DFT results

* rhombohedral LaMg2Ni9 (space group R-3m, no. 166): r2SCAN magnetic moment 0.27 μB/atom
* tetragonal TiZnGa2 (space group P4/mmm, no. 123): r2SCAN V/N 14.9 A^3/atom
* tetragonal NiCu2AgAuAl2 (space group P4/nmm, no. 129), (001) slab, spin-restricted: r2SCAN vacuum work function 4.14 eV
* monoclinic ZnAlTaO5 (space group Cc, no. 9): r2SCAN clamped-ion permittivity ε∞ computed with the r2SCAN functional 4.23
* rhombohedral Si2O3 (space group R-3, no. 148): HSE06 calculated band gap Eg 5.67 eV
* tetragonal Ta4RePt2 (space group I4/mmm, no. 139): PBEsol modulus of rigidity 105 GPa, Young's modulus (Y) 276 GPa
* Ac4SbSi2O8Cl (space group P21/m): r2SCAN+rVV10 V/N 17.7 A^3/atom
* tetragonal CoTaO4 (space group I41md, no. 109): r2SCAN modulus of rigidity 119 GPa, Young's modulus (Y) 308 GPa
* NbWO5 (space group C2/c), start: HSE06: G0W0 from HSE06 G0W0 quasiparticle band gap with an HSE06 starting point 1.31 eV, minimum direct quasiparticle gap within a single spin channel (G_0W_0, HSE06 starting point) 1.34 eV, spin splitting of the conduction band edge (HSE06+G0W0) 0.00 eV, VBM exchange splitting ΔEex (G₀W₀/HSE06) 0.00 eV
* tetragonal MgGeN2 (space group I-42d, no. 122): r2SCAN+rVV10 modulus of rigidity 86 GPa, Young's modulus (Y) 220 GPa
* C14 Laves phase Mo2Ni3Si: r2SCAN density ρ 9.11 g cm⁻³, cohesive energy per atom 5.33 eV/atom, density of states at the Fermi energy 0.71 per eV per atom
* orthorhombic MgMnGa2N4 (space group Pmn21, no. 31), (010) slab: r2SCAN vacuum work function 3.97 eV